At the HSE06 level, Mg2GeS4 in I-42m (remark: doubtful: it includes the strain energy of another functional's geometry) shows a formation energy of -1.07 eV/atom.

At the PBEsol level, RbLiTeCl6 in P312 shows a formation energy of -1.27 eV/atom.

According to PBEsol, RbCdTlCl6 in P312 has a formation energy of -1.19 eV/atom.

At the PBEsol level, half-Heusler ZnNiSb shows a formation energy of -0.24 eV/atom.